ordered NiSi0.25Ge0.75 in Pm by PBE -> volume 13.5 Å^3/atom
Re3MoTe8 in P-6m2 by optB88-vdW -> volume 27.7 Å^3/atom
TiZr2HfO8 in Pm, +1.5% biaxial strain in the (001) plane by PBEsol -> longest Ti–X distance (X = first-shell neighbor) 2.036 Å, out-of-plane strain ε⊥ for the (001) orientation -2.384 %
GST-225 in Cm by PBE (remark: doubtful: the gap is so narrow that the bands may be crossed or inverted) -> calculated E_gap 0.05 eV; vs lab value: Ge2Sb2Te5 (amorphous): optical gap 0.7 eV (approximate)